With r2SCAN+rVV10, we obtain for La₃Si₂O [Cmmm] an energy of formation of -1.46 eV/atom.

Calculations on LiCu6Au12 [R-3] with r²SCAN yield a bulk modulus of 145 GPa.

With the study of a defect in HSE06 (with r2SCAN's lattice and size correction), we obtain for substitutional bromine on the oxygen site (Br_O) in Ba₄ZrO₆ [R-3c] a defect's donor level by HSE06, below the conduction-band bottom of 0.41 eV and a defect's deepest level by HSE06, from the nearer band edge of 0.41 eV.

Calculations on LaCuCdP2 [P3m1] with r²SCAN yield a bulk modulus of 71 GPa.